crystal; symmetry; case; functional; remark; solute-vacancy binding energy (positive if they attract) [eV]
VN; P-6m2, no. 187; Os diffusion via vacancies, occupying the N lattice site, associated with a missing N atom; PBEsol on r2SCAN geometries; "not checked against measurements; the host rearranges differently round the pair and the lone vacancy"; 1.99
AlTa2C; P63/mmc, no. 194; Zr diffusion via vacancies, initial configuration Zr on Al site plus V(Al), ground-state pair has Zr shifted to the Ta site; RPBE on r2SCAN geometries; "not checked against measurements; the host rearranges differently round the pair and the lone vacancy"; 0.19
Al2Au; Fm-3m, no. 225; In diffusion via vacancies, occupying the Al lattice site, associated with a missing Al atom; PBEsol on r2SCAN geometries; not checked against measurements; 0.17
Pd2Si; P-62m, no. 189; Nb diffusion via vacancies, occupying the Pd lattice site, associated with a missing Pd atom; optB86b-vdW on r2SCAN geometries; not checked against measurements; 0.19
IrSi; Pnma; Au migration by the vacancy mechanism, on Si's site, paired with a vacancy of Si, axes b < a < c; RPBE on r2SCAN geometries; not checked against measurements; 0.58
Mo3Si; Pm-3n; Pd migration by the vacancy mechanism, on Mo's site, paired with a vacancy of Mo; RPBE on r2SCAN geometries; not checked against measurements; 1.12
TiB2; P6/mmm, no. 191; In diffusion via vacancies, occupying the Ti lattice site, associated with a missing Ti atom; PBEsol on r2SCAN geometries; "not checked against measurements; may not be converged with the cell's size"; 0.23
AlRh; Pm-3m, no. 221; Sc diffusion via vacancies, occupying the Rh lattice site, associated with a missing Rh atom; PBEsol on r2SCAN geometries; "not checked against measurements; may not be converged with the cell's size"; 0.28